Calculated properties

Calculations on triclinic Co7Ge8NbTe8 in P1 with HSE yield a calculated direct band gap of 0.77 eV.
With HSE, we obtain for rhombohedral Nd4Ti3SnO14 in R-3m (remark: 4f levels left out) a calculated direct band gap of 4.72 eV.